DFT results

Task: estimate the ωB97M-V/SMD//B3LYP-D4 with no outer waters result for aqueous [Cu(OH)2]⁻ (linear, singlet).
Answer: Wiberg index for the copper–hydroxide bond 0.29